Calculations on a 3-layer stack of InSe in AbbA BccB AbbA stacking (sites lettered from the bottom, anions in capitals, in an applied vertical field D/ε0, positive upward, atoms held fixed, steps are vacuum above minus below, without the applied field's own drop) with rev-vdW-DF2 (remark: not checked against measurements) yield an electrostatic potential step at 2 V/nm of 4482.7 mV.